Simulation summary

- KNbF6 (potassium hexafluoroniobate) (space group P4_2/mcm): DFT-r2SCAN electron DOS mass mde 36 m₀, conduction-band effective DOS at 300 K 5.4e+21 cm^-3, energy offset of the second conduction band from the first 0.00 eV, hole effective mass mh* 13 m₀, density-of-states mass md* for holes 11 m₀, effective valence band density of states (300 K) 9.1e+20 cm^-3
- C10H18CdO9 (space group C2/c): r2SCAN+rVV10 electron DOS mass mde 2.6 m₀, conduction-band effective DOS at 300 K 1e+20 cm^-3, energy offset of the second conduction band from the first 0.00 eV, hole effective mass mh* 8.8 m₀, density-of-states mass md* for holes 8.5 m₀, effective valence band density of states (300 K) 6.3e+20 cm^-3
- Na4La3BiS8 (space group R-3m): r2SCAN+rVV10 electron DOS mass mde 1.1 m₀, conduction-band effective DOS at 300 K 2.9e+19 cm^-3, energy offset of the second conduction band from the first 0.00 eV, hole effective mass mh* 1.0 m₀, density-of-states mass md* for holes 3.1 m₀, effective valence band density of states (300 K) 1.4e+20 cm^-3
- NbVIr2Ge2 (space group Pm): DFT-r2SCAN electron DOS mass mde 0.51 m₀, conduction-band effective DOS at 300 K 9e+18 cm^-3, energy offset of the second conduction band from the first 0.06 eV, hole effective mass mh* 0.80 m₀, density-of-states mass md* for holes 1.2 m₀, effective valence band density of states (300 K) 3.3e+19 cm^-3
- Zr2AtBr5 (space group Amm2): r2SCAN+rVV10 electron DOS mass mde 2.6 m₀, conduction-band effective DOS at 300 K 1.1e+20 cm^-3, energy offset of the second conduction band from the first 0.21 eV, hole effective mass mh* 0.27 m₀, density-of-states mass md* for holes 2.2 m₀, effective valence band density of states (300 K) 8.1e+19 cm^-3
- UHSeI (space group R3m): r2SCAN+rVV10 electron DOS mass mde 2.5 m₀, conduction-band effective DOS at 300 K 1e+20 cm^-3, CB1–CB2 separation within the CBM spin channel 0.77 eV, separation between the spin-up and spin-down conduction band minima 1.30 eV, hole effective mass mh* 7.4 m₀, density-of-states mass md* for holes 8.7 m₀
- ordered Rb0.5K0.5BiS2 (space group C2): r2SCAN+rVV10 electron DOS mass mde 1.2 m₀, conduction-band effective DOS at 300 K 3.2e+19 cm^-3, energy offset of the second conduction band from the first 0.01 eV, hole effective mass mh* 2.0 m₀, density-of-states mass md* for holes 2.2 m₀, effective valence band density of states (300 K) 8.4e+19 cm^-3
- WMoTe2Se2 (space group P3m1): r2SCAN+rVV10 electron DOS mass mde 1.3 m₀, conduction-band effective DOS at 300 K 3.5e+19 cm^-3, energy offset of the second conduction band from the first 0.24 eV, hole effective mass mh* 0.91 m₀, density-of-states mass md* for holes 1.4 m₀, effective valence band density of states (300 K) 4.3e+19 cm^-3
- K2Li14Pb3O14 (space group Immm): DFT-r2SCAN electron DOS mass mde 0.59 m₀, conduction-band effective DOS at 300 K 1.1e+19 cm^-3, energy offset of the second conduction band from the first 1.06 eV, hole effective mass mh* 4.0 m₀, density-of-states mass md* for holes 6.3 m₀, effective valence band density of states (300 K) 3.9e+20 cm^-3
- KMoCl6 (space group C2/c): r2SCAN+U+rVV10 electron DOS mass mde 2.8 m₀, conduction-band effective DOS at 300 K 1.1e+20 cm^-3, CB1–CB2 separation within the CBM spin channel 0.17 eV, hole effective mass mh* 13 m₀, density-of-states mass md* for holes 12 m₀, effective valence band density of states (300 K) 1.1e+21 cm^-3
- CsHg2VCl8 (space group P-1): r2SCAN+rVV10 electron DOS mass mde 19 m₀, conduction-band effective DOS at 300 K 2e+21 cm^-3, CB1–CB2 separation within the CBM spin channel 0.81 eV, hole effective mass mh* 24 m₀, density-of-states mass md* for holes 8.9 m₀, effective valence band density of states (300 K) 6.6e+20 cm^-3
- ordered K1.5Na0.5HfO3 (space group C2/m): DFT-r2SCAN electron DOS mass mde 2.0 m₀, conduction-band effective DOS at 300 K 7.1e+19 cm^-3, energy offset of the second conduction band from the first 0.50 eV, hole effective mass mh* 3.8 m₀, density-of-states mass md* for holes 11 m₀, effective valence band density of states (300 K) 9.2e+20 cm^-3